First-principles data

r2SCAN gives ordered Si0.5Ge0.5 [Iba2] an average distance between Ge and its 4 nearest neighbours of 2.441 Å.
AM05 predicts that Au2BaP2 [I4/mmm] (remark: doubtful: it includes the strain energy of another functional's geometry) has a ΔHf of -0.49 eV per atom.
MACE-MPA-0 (machine-learned potential) gives CuAgGe4P6 [Cm] a K0 of 70 GPa.
r2SCAN gives MoN3Ti2Zr6 [C2/m] a smallest first-neighbour distance of molybdenum of 2.060 Å and a maximum distance from Mo to its first-shell neighbors of 2.060 Å.
optB88-vdW predicts that ordered PtCdS0.5Se1.5 [R3m] has a density of states N(E) averaged over approximately EF ± 0.2 eV of 0.394 states/eV per atom.
PBEsol gives AgZnVO4 [I-4] a lowest zone-center optical phonon frequency (negative if imaginary) of 57.62 cm⁻¹, an average high-frequency dielectric constant of 4.420, a n∞ (orientational average) of 2.102 and a signed birefringence (nε − nω) of 0.131.
HSE06 predicts that Cu2Se3Ti [C2/m] (using the Cu2HfSe3 cell parameters) has a calculated minimum direct energy gap of 1.206 eV.
BLYP predicts that C3CrMoW [P-6] has a calculated band-gap energy of 0.00 eV.
PET-OMAD-S (machine-learned potential) gives ordered Mg0.5Zn0.5RhN [P4/mmm] (remark: without LO-TO splitting) a highest phonon wavenumber at q = 0 (without LO–TO splitting) of 677 cm⁻¹.
r2SCAN gives BeO [P42/mnm] (+1.2% isotropic strain within the (100) plane) a ΔE vs. the undeformed cell of 2.541 meV per atom and a mean in-plane stress σ∥ (positive = tensile) of 5.120 GPa.
HSE06 gives ordered Sr2NBr0.5I0.5 [R-3m] a calculated band-gap energy of 2.84 eV.
PBEsol predicts that CdGa2Se4 [P-42m] (remark: doubtful) has an average high-frequency dielectric constant of 7.846 and a n∞ (orientational average) of 2.801. As measured, CdGa2Se4 (I-4) has an electronic permittivity of 6.2 (along c).